[LAK on r2SCAN geometries] ZnO (P63mc) with Se on 1.39% of the O sites (5.9×10²⁰ cm⁻³), periodic array of neutral dopants, at the undoped r2SCAN lattice, no spin-orbit coupling (remark: not checked against measurements): ratio of free-carrier concentration in the host bands to dopant concentration = 0.00
[r2SCAN] Si3Ge (P-4m2) with Sn on 3.12% of the Ge sites (3.8×10²⁰ cm⁻³), ordered alloy, periodic array of neutral dopants, at the undoped r2SCAN lattice, no spin-orbit coupling (remark: not checked against measurements): ratio of free-carrier concentration in the host bands to dopant concentration = 0.00
[TASK on r2SCAN geometries] hexagonal ZnO (P63mc) with S substituting for 6.25% of the O atoms (2.6×10²¹ cm⁻³), neutral dopants arranged periodically, fixed undoped r2SCAN cell, without spin-orbit interaction (remark: not checked against measurements): ratio of free-carrier concentration in the host bands to dopant concentration = 0.00
[HSE06 on r2SCAN geometries] P63mc 4H-SiC with 6.25% Sb occupancy of the C sublattice (3.0×10²¹ cm⁻³), neutral dopants periodically arranged on hexagonal sites (4 Si neighbors, symmetry 3m), undoped lattice constants from r2SCAN, SOC omitted (remark: not checked against measurements; another form is close in energy, and other methods may prefer it; one dopant per cell can't show mixed charge states): ratio of free-carrier concentration in the host bands to dopant concentration = 0.00
[TASK on r2SCAN geometries] B-doped InAs (F-43m, 6.25% of In sites substituted, 1.1×10²¹ cm⁻³), without spin-orbit coupling, r2SCAN+rVV10 cell size and shape kept as before doping, periodically spaced neutral dopants (remark: not checked against measurements): ratio of free-carrier concentration in the host bands to dopant concentration = 0.00
[r2SCAN] Ge-substituted 3C-SiC (F-43m, 0.926% of the Si sublattice, dopant concentration 4.5×10²⁰ cm⁻³), neutral dopants arranged periodically, fixed undoped r2SCAN cell, without spin-orbit interaction (remark: not checked against measurements): ratio of free-carrier concentration in the host bands to dopant concentration = 0.00
[TASK on r2SCAN geometries] β-Ga2O3:Al (C2/m, [Al] = 9.5×10²⁰ cm⁻³, on 2.5% of Ga sites), neutral dopants periodically arranged on C_s sites with 6-fold oxygen coordination, undoped lattice constants from r2SCAN, SOC omitted (remark: not checked against measurements; another form is close in energy, and other methods may prefer it): ratio of free-carrier concentration in the host bands to dopant concentration = 0.00
[r2SCAN] InGaZnO4 (R3m) with S on 6.25% of the O sites (3.1×10²¹ cm⁻³), crystal with Ga and Zn in separate layers, periodic array of neutral dopants, site beside 1 Ga and 3 Zn, at the undoped r2SCAN lattice, site symmetry 3m, no spin-orbit coupling (remark: not checked against measurements; another form is close in energy, and other methods may prefer it): ratio of free-carrier concentration in the host bands to dopant concentration = 0.00
[LAK on r2SCAN geometries] heavily selenium-doped β-Ga2O3 (C2/m) with dopants occupying 2.78% of the oxygen sites (1.6×10²¹ atoms/cm³), periodic array of neutral dopants, site beside 3 Ga (1 of them tetrahedral), at the undoped r2SCAN lattice, no spin-orbit coupling (remark: not checked against measurements): ratio of free-carrier concentration in the host bands to dopant concentration = 0.00
[LAK on r2SCAN geometries] Sn-doped InGaZnO4 (R3m, 25% of Zn sites substituted, 3.1×10²¹ cm⁻³), periodically doped crystal, Ga and Zn segregated by layer, neutral dopants, cell held at the pristine r2SCAN size and shape, no spin-orbit interaction (remark: not checked against measurements; one dopant per cell can't show mixed charge states): ratio of free-carrier concentration in the host bands to dopant concentration = 0.00
[r2SCAN] SiGe (space group F-43m) doped with 8.7×10²⁰ cm⁻³ N occupying 3.7% of the Si sublattice, ordered alloy, neutral dopants in a periodic supercell, undoped r2SCAN lattice parameters, without SOC (remark: not checked against measurements; one dopant per cell can't show mixed charge states): ratio of free-carrier concentration in the host bands to dopant concentration = 0.00
[TASK on r2SCAN geometries] Ga-substituted 3C-SiC (F-43m, 0.926% of the C sublattice, dopant concentration 4.5×10²⁰ cm⁻³), neutral dopants arranged periodically, fixed undoped r2SCAN cell, without spin-orbit interaction (remark: not checked against measurements; one dopant per cell can't show mixed charge states): ratio of free-carrier concentration in the host bands to dopant concentration = 0.00
[TASK on r2SCAN geometries] germanium-doped silicon (Fd-3m) with a substitutional dopant concentration of 7.7×10²⁰ cm⁻³ (1.56 at.%), neutral dopants arranged periodically, fixed undoped r2SCAN cell, without spin-orbit interaction (remark: not checked against measurements): ratio of free-carrier concentration in the host bands to dopant concentration = 0.00
[TASK on r2SCAN geometries] SnO2 (P42/mnm) with Mo on 2.08% of the Sn sites (5.7×10²⁰ cm⁻³), periodic array of neutral dopants, at the undoped r2SCAN lattice, no spin-orbit coupling (remark: not checked against measurements; one dopant per cell can't show mixed charge states): ratio of free-carrier concentration in the host bands to dopant concentration = 0.00
[r2SCAN] InGaZnO4 (R3m) with [Sc_In] = 7.7×10²⁰ cm⁻³ (6.25% of all In sites), periodically doped crystal, Ga and Zn segregated by layer, neutral dopants, cell held at the pristine r2SCAN size and shape, no spin-orbit interaction (remark: not checked against measurements): ratio of free-carrier concentration in the host bands to dopant concentration = 0.00
[HSE06 on r2SCAN geometries] bulk SnO2 (P42/mnm) in which Ce substitutes for 4.17 mol% of the Sn (dopant density 1.1×10²¹ cm⁻³), neutral dopants arranged periodically, fixed undoped r2SCAN cell, without spin-orbit interaction (remark: not checked against measurements): ratio of free-carrier concentration in the host bands to dopant concentration = 0.00, calculated bandgap of the undoped material = 2.828 eV, calculated HOMO–LUMO gap of the doped supercell over the sampled k-points = 3.083 eV